Simulation summary

- YScZr2N4 [P4/mmm]: DFT (r2SCAN) theoretical E_gap 0.00 eV
- Hg2GeSiP4 [I-4]: hybrid DFT (HSE06) theoretical E_gap 1.43 eV